DFT results

We ran PBEsol on rescaled r2SCAN geometries on the H-P pair (interstitial H and P on Mo's site) in Mo (Im-3m) (108-site supercell, 3.63 Å apart, sharing 1 host neighbour, H beside 4 Mo) (remark: not checked against measurements) and found that its E_bind (> 0 attractive, < 0 repulsive) is 0.026 eV.